Computed values

| Crystal | Symmetry | Case | Method | Remark | Result |
|---|---|---|---|---|---|
| Sr₂NF | Fd3̄m | substitutional C on the N site | r2SCAN with HSE06 band edges | further charges may be stable | transition level above valence band (+1/0) 1.07 eV; transition level below conduction band (+1/0) 1.37 eV; transition level above valence band (0/-1) 1.99 eV; transition level below conduction band (0/-1) 0.46 eV |
| MgHg₂S₃ | Cmc2₁ | Hg-on-Mg antisite defect, in the growth limit that most favours this defect | r2SCAN+rVV10 with HSE06 band edges | - | formation energy with Fermi level in mid gap 0.06 eV |
| 3R-MoS₂ | - | substitutional P on the S site, 3a site (0, 0, 0.42), most favorable growth conditions for the defect | r2SCAN+rVV10 with HSE06 band edges | - | formation energy with Fermi level at valence band top (charge 0) 1.27 eV; formation energy with Fermi level at valence band top (charge -1) 1.35 eV |
| FePd7 | Fm-3m | (100) surface, ending in 4 Pd over FePd3 | DFT-r2SCAN | - | work function 4.90 eV |
| MgCdTe2 | Pmc21 | - | r2SCAN+rVV10 | - | energy of formation -0.77 eV/atom |
| GdAl₀.₇₅Ga₀.₂₅O₃ | Pnma | substitutionally disordered alloy | DFT-HSE06 | - | theoretical band gap 7.06 eV |
| InP | - | diffusion of interstitial Na, 1+ charge state | DFT-r2SCAN | - | migration barrier (in all three dimensions) 0.90 eV |
| Ag₂GeO₃ | P2₁2₁2₁ | - | r2SCAN with HSE06 band edges | - | p type limit above valence band -0.41 eV; n type limit below conduction band -0.42 eV |
| scheelite-type HfGeO₄ | - | substitutional Tb on the Hf site | r2SCAN with HSE06 band edges | - | zero phonon line (electron capture at charge 0) 5.23 eV; relaxation energy (electron capture at charge 0) 1.32 eV; mean phonon energy (electron capture at charge 0) 59 meV; lower bound on the Huang Rhys factor (electron capture at charge 0) 22.5; classical barrier to nonradiative capture (electron capture at charge 0) 2.88 eV; emission peak if radiative (electron capture at charge 0) 3.91 eV |
| tetragonal PbTeO₃ | - | substitutional Ho on the Pb site, in the growth limit that most favours this defect | r2SCAN with HSE06 band edges | - | formation energy with Fermi level in mid gap 0.64 eV |
| In₀.₇₅La₁.₂₅O₃ | Ia3̄ | substitutionally disordered alloy | DFT-r2SCAN | The cell didn't keep the structure that is given, since its atoms moved up to 0.9 Å from their sites, so its values are those of a distorted form | volume 16.3 Å³/atom |
| SrAu2O4 | I41/a | C on O's site, in equilibrium with the phases into which the crystal would decompose | r2SCAN with HSE06 band edges | - | formation energy with Fermi level in mid gap 7.86 eV |
| Sc₂CF₂(0001) surface | R3̄m | top layer F, then Sc | r2SCAN+rVV10 | - | cleavage energy 18.0 meV/Å²; tensile surface stress averaged over directions 0.1 N/m |
| InAlO₃ | P6₃/mmc | substitutional Sn on the In site | DFT-HSE06 | further charges may be stable | transition level above valence band (+1/0) 4.01 eV; transition level below conduction band (+1/0) 0.04 eV |
| TiTaMoGa(001) surface | P4mm | top layer Ti, then Mo | DFT-r2SCAN | - | work function 3.46 eV |
| AgCoF₃(112̄0) surface | R3̄c | top layer 2 F, then F, from the bulk band edges | r2SCAN+U | - | electron affinity 4.48 eV |